Simulation summary

| formula | symmetry | functional | ΔHf [eV/atom] |
|---|---|---|---|
| TaTiPd4Zn2 | Cmmm | HSE | -0.6 |
| Rb4SnGe3Sb2Bi2 | Cm | PET-OMat-S+D3(BJ) (machine-learned potential) | -0.2 |